Calculated properties

Crystal & Space group & Functional & Volume [Å³/atom] \\
\hline
Co2 Ge2 Lu1 & I4/mmm & r2SCAN+rVV10 & 14.9 \\